The point defect Ag$_{Al}$ in AlAs$_{4}$In$_{3}$ (P$\bar{4}$3m, #215) (ordered alloy) was studied in r²SCAN+rVV10 with HSE06 band edges, where its zero phonon line (hole capture at charge -2) equals 0.58 eV, its relaxation energy (hole capture at charge -2) equals 0.11 eV, its mean phonon energy (hole capture at charge -2) equals 14 meV, its lower bound on the Huang Rhys factor (hole capture at charge -2) equals 8.4, its classical barrier to nonradiative capture (hole capture at charge -2) equals 0.47 eV and its emission width at 300 K (hole capture at charge -2) equals 0.18 eV.

Within DD-RSH-CAM, the point defect Au$_{Sb}$ in stibnite (antimony trisulfide) (Wyckoff 4c, CN = 6 (S), d$_{avg}$ = 2.84 Å) (remark: a charge may not be stable) is found to have a zero phonon line (electron capture at charge -1) of 1.10 eV, a relaxation energy (electron capture at charge -1) of 0.63 eV, a mean phonon energy (electron capture at charge -1) of 18 meV, a lower bound on the Huang Rhys factor (electron capture at charge -1) of 34.8, a classical barrier to nonradiative capture (electron capture at charge -1) of 0.08 eV and an emission peak if radiative (electron capture at charge -1) of 0.46 eV.

Within DD-RSH-CAM, Au on Mg's site in MgZnSe2 (P-4m2) (an ordered alloy) (remark: a lower state may be missing; this method missed its lab check on levels) is found to have a zero phonon line (electron capture at charge 0) of 2.36 eV, a relaxation energy (electron capture at charge 0) of 0.28 eV, a mean phonon energy (electron capture at charge 0) of 28 meV, a lower bound on the Huang Rhys factor (electron capture at charge 0) of 9.9, a classical barrier to nonradiative capture (electron capture at charge 0) of 3.89 eV and an emission peak if radiative (electron capture at charge 0) of 2.08 eV.

Within r²SCAN+rVV10 with HSE06 band edges, Sr on Al's site in Al2SbAs (P-4m2) (an ordered alloy) (remark: this method missed its lab check on levels) is found to have a zero phonon line (electron capture at charge 0) of 0.82 eV.

Within DD-RSH-CAM, the point defect Fe$_{Ga}$ in Al$_{3}$GaP$_{4}$ (P$\bar{4}$3m, #215) (ordered alloy) (remark: this method missed its lab check on levels) is found to have a zero phonon line (electron capture at charge 0) of 1.30 eV, a relaxation energy (electron capture at charge 0) of 0.16 eV, a mean phonon energy (electron capture at charge 0) of 48 meV, a lower bound on the Huang Rhys factor (electron capture at charge 0) of 3.3, a classical barrier to nonradiative capture (electron capture at charge 0) of 1.99 eV and an emission peak if radiative (electron capture at charge 0) of 1.13 eV.

The point defect Ta$_{Al}$ in luzonite AlAs$_{4}$Ga$_{3}$ (ordered alloy) was studied in DD-RSH-CAM, where its zero phonon line (electron capture at charge +1) equals 1.20 eV, its relaxation energy (electron capture at charge +1) equals 0.10 eV, its emission peak if radiative (electron capture at charge +1) equals 1.10 eV and its emission width at 300 K (electron capture at charge +1) equals 0.17 eV.

Within DD-RSH-CAM, the point defect Cr$_{Al}$ in Al$_{3}$As$_{4}$In (P$\bar{4}$3m, #215) (ordered alloy) (remark: this method missed its lab check on levels) is found to have a zero phonon line (electron capture at charge 0) of 1.57 eV, a relaxation energy (electron capture at charge 0) of 0.20 eV, a mean phonon energy (electron capture at charge 0) of 28 meV, a lower bound on the Huang Rhys factor (electron capture at charge 0) of 7.1, a classical barrier to nonradiative capture (electron capture at charge 0) of 2.39 eV and an emission peak if radiative (electron capture at charge 0) of 1.37 eV.

Interstitial Cu in HfSiO4 (I41/amd) was studied in r²SCAN with HSE06 band edges (remark: a lower state may be missing; the carriers may be the host's own), where its zero phonon line (hole capture at charge -1) equals 5.15 eV, its relaxation energy (hole capture at charge -1) equals 2.35 eV, its mean phonon energy (hole capture at charge -1) equals 45 meV, its lower bound on the Huang Rhys factor (hole capture at charge -1) equals 52.8, its classical barrier to nonradiative capture (hole capture at charge -1) equals 0.83 eV and its emission width at 300 K (hole capture at charge -1) equals 0.91 eV.

Within HSE06, the point defect B$_{i}$ in AsGeSe (Pnna, #52) (remark: a lower state may be missing; the guest may have taken a host atom's site; a charge may not be stable; this method missed its lab check on levels) is found to have a zero phonon line (hole capture at charge 0) of 1.31 eV and a relaxation energy (hole capture at charge 0) of 0.91 eV.

Within r²SCAN+rVV10 with HSE06 band edges, the point defect C$_{i}$ in rock-salt lead selenide (remark: a lower state may be missing; this method missed its lab check on levels) is found to have a zero phonon line (hole capture at charge -1) of 0.56 eV, a relaxation energy (hole capture at charge -1) of 0.21 eV, a mean phonon energy (hole capture at charge -1) of 29 meV, a lower bound on the Huang Rhys factor (hole capture at charge -1) of 7.4, a classical barrier to nonradiative capture (hole capture at charge -1) of 0.14 eV and an emission width at 300 K (hole capture at charge -1) of 0.26 eV.

Within r²SCAN with HSE06 band edges, interstitial Ti in rutile GeO2 (P42/mnm) (remark: a lower state may be missing; an unsure finite-size correction) is found to have a zero phonon line (hole capture at charge +2) of 1.99 eV, a relaxation energy (hole capture at charge +2) of 1.13 eV, a mean phonon energy (hole capture at charge +2) of 76 meV, a lower bound on the Huang Rhys factor (hole capture at charge +2) of 14.9, a classical barrier to nonradiative capture (hole capture at charge +2) of 0.17 eV and an emission width at 300 K (hole capture at charge +2) of 0.73 eV.

The point defect Fe$_{i}$ in ferroelectric lithium tantalate (R3c, #161) was studied in DD-RSH-CAM (remark: a lower state may be missing; the guest may have taken a host atom's site; this method missed its lab check on levels), where its zero phonon line (hole capture at charge +2) equals 4.24 eV, its relaxation energy (hole capture at charge +2) equals 1.22 eV, its mean phonon energy (hole capture at charge +2) equals 71 meV, its lower bound on the Huang Rhys factor (hole capture at charge +2) equals 17.1, its classical barrier to nonradiative capture (hole capture at charge +2) equals 1.87 eV and its emission peak if radiative (hole capture at charge +2) equals 3.02 eV.

Within r²SCAN with HSE06 band edges, the point defect Pt$_{Zr}$ in PZT 50/50 (R3m, #160) (remark: may be too deep) is found to have a zero phonon line (hole capture at charge -4) of 1.97 eV, a relaxation energy (hole capture at charge -4) of 0.80 eV, a mean phonon energy (hole capture at charge -4) of 31 meV, a classical barrier to nonradiative capture (hole capture at charge -4) of 0.43 eV and an emission width at 300 K (hole capture at charge -4) of 0.51 eV.

The point defect Cr$_{Mg}$ in CdMg$_{3}$Te$_{4}$ (P$\bar{4}$3m, #215) (ordered alloy) was studied in DD-RSH-CAM (remark: this method missed its lab check on levels), where its zero phonon line (hole capture at charge -1) equals 2.55 eV, its relaxation energy (hole capture at charge -1) equals 0.20 eV, its mean phonon energy (hole capture at charge -1) equals 26 meV, its lower bound on the Huang Rhys factor (hole capture at charge -1) equals 7.8, its classical barrier to nonradiative capture (hole capture at charge -1) equals 6.81 eV and its emission peak if radiative (hole capture at charge -1) equals 2.35 eV.

Within DD-RSH-CAM, Ce on Ge's site in GeSi3 (P-4m2) (an ordered alloy) (remark: a charge may not be stable; this method missed its lab check on levels) is found to have a zero phonon line (hole capture at charge -1) of 0.50 eV, a relaxation energy (hole capture at charge -1) of 0.16 eV, a mean phonon energy (hole capture at charge -1) of 26 meV, a lower bound on the Huang Rhys factor (hole capture at charge -1) of 6.4, a classical barrier to nonradiative capture (hole capture at charge -1) of 0.17 eV and an emission peak if radiative (hole capture at charge -1) of 0.33 eV.

Vanadium (V, which isn't a vacancy) on Y's site in YAl3N4 (Cm) (an ordered alloy) was studied in HSE06 (remark: this method missed its lab check on levels), where its zero phonon line (electron capture at charge +2) equals 2.41 eV, its relaxation energy (electron capture at charge +2) equals 0.74 eV, its mean phonon energy (electron capture at charge +2) equals 97 meV, its lower bound on the Huang Rhys factor (electron capture at charge +2) equals 7.7, its classical barrier to nonradiative capture (electron capture at charge +2) equals 0.94 eV and its emission peak if radiative (electron capture at charge +2) equals 1.67 eV.

The point defect Cr$_{i}$ in 2H-molybdenum diselenide was studied in r²SCAN+rVV10 with HSE06 band edges (remark: a lower state may be missing; a charge may not be stable), where its zero phonon line (electron capture at charge +2) equals 1.22 eV, its relaxation energy (electron capture at charge +2) equals 0.06 eV and its emission width at 300 K (electron capture at charge +2) equals 0.13 eV.

The point defect C$_{i}$ in MgSe$_{4}$Zn$_{3}$ (P$\bar{4}$3m, #215) (ordered alloy) was studied in r²SCAN with HSE06 band edges (remark: a lower state may be missing), where its zero phonon line (electron capture at charge +1) equals 1.43 eV and its relaxation energy (electron capture at charge +1) equals 2.08 eV.

The point defect Na$_{Ga}$ in AlGa$_{3}$P$_{4}$ (P$\bar{4}$3m, #215) (ordered alloy) was studied in HSE06, where its zero phonon line (electron capture at charge -1) equals 1.51 eV, its relaxation energy (electron capture at charge -1) equals 0.29 eV, its mean phonon energy (electron capture at charge -1) equals 31 meV, its lower bound on the Huang Rhys factor (electron capture at charge -1) equals 9.5, its classical barrier to nonradiative capture (electron capture at charge -1) equals 1.25 eV and its emission peak if radiative (electron capture at charge -1) equals 1.21 eV.

Ta on Mg's site in MgZn7Se8 (F-43m) (an ordered alloy) was studied in HSE06, where its zero phonon line (electron capture at charge +2) equals 1.52 eV, its relaxation energy (electron capture at charge +2) equals 0.29 eV, its mean phonon energy (electron capture at charge +2) equals 25 meV, its lower bound on the Huang Rhys factor (electron capture at charge +2) equals 11.5, its classical barrier to nonradiative capture (electron capture at charge +2) equals 1.31 eV and its emission peak if radiative (electron capture at charge +2) equals 1.23 eV.

Interstitial K in tetragonal PbTiO3 (P4mm) was studied in DD-RSH-CAM (remark: a lower state may be missing; this method missed its lab check on levels), where its zero phonon line (hole capture at charge 0) equals 2.81 eV, its relaxation energy (hole capture at charge 0) equals 0.90 eV, its mean phonon energy (hole capture at charge 0) equals 79 meV, its lower bound on the Huang Rhys factor (hole capture at charge 0) equals 11.4, its classical barrier to nonradiative capture (hole capture at charge 0) equals 1.01 eV and its emission peak if radiative (hole capture at charge 0) equals 1.91 eV.

Within r²SCAN with HSE06 band edges, the point defect Ar$_{i}$ in Al$_{7}$N$_{8}$Sc (Cm, #8) (ordered alloy) (remark: the carriers may be the host's own; a lower state may be missing; a charge may not be stable; not converged with the cell's size) is found to have a zero phonon line (electron capture at charge +1) of 3.42 eV, a relaxation energy (electron capture at charge +1) of 1.00 eV, a mean phonon energy (electron capture at charge +1) of 75 meV, a lower bound on the Huang Rhys factor (electron capture at charge +1) of 13.4, a classical barrier to nonradiative capture (electron capture at charge +1) of 1.46 eV and an emission width at 300 K (electron capture at charge +1) of 0.68 eV.